DFT results

Ba3Pb2(BO3)3Br (space group C2221) by r2SCAN => r2SCAN-calculated ε_inf 3.68
Ag₂HgSiSe₄ (space group I4̄2m) by r2SCAN => r2SCAN-calculated ε_inf 9.16
Ba₈In₈O₁₉ (space group Cm) by r2SCAN => r2SCAN-calculated ε_inf 4.39
LiTbS₂ (space group R3̄m) by r2SCAN => r2SCAN-calculated ε_inf 5.48
AgCu₃In₄Te₈ (space group P1) by r2SCAN => r2SCAN-calculated ε_inf 11.41
Cd₄ZnTe₅ (space group R3m) by r2SCAN => r2SCAN-calculated ε_inf 7.61
ScNbNi₂Sn₂ (space group R3m) by r2SCAN => r2SCAN-calculated ε_inf 20.78
Sr₄ZrO₆ (space group R3̄c) by r2SCAN => r2SCAN-calculated ε_inf 3.74
phoenicochroite (lead chromate oxide) by r2SCAN => r2SCAN-calculated ε_inf 4.92
beta-digallium triselenide by r2SCAN => r2SCAN-calculated ε_inf 6.94; vs measured: Ga2Se3 (phase not stated): electronic permittivity = 8.9
Rb₆CdO₄ (space group P6₃mc) by r2SCAN => r2SCAN-calculated ε_inf 3.40
IGZO (space group R3m) by r2SCAN => r2SCAN-calculated ε_inf 4.08; vs measured: ZnInGaO4 (phase not stated): electronic permittivity = 3.6
BiScO₄ (space group P2/c) by r2SCAN => r2SCAN-calculated ε_inf 5.45
wurtz-kesterite CZSiS by r2SCAN => r2SCAN-calculated ε_inf 6.74
Ag₂BeSnSe₄ (space group I4̄2m) by r2SCAN => r2SCAN-calculated ε_inf 10.06
SrBi₂O₆ (space group P3̄1m) by r2SCAN => r2SCAN-calculated ε_inf 4.05